Simulation summary

crystal  symmetry  theory  C44 [GPa]  C55 [GPa]  C66 [GPa]
FeMnYO5  Pbam  r²SCAN+U  82.2  85.9  82.0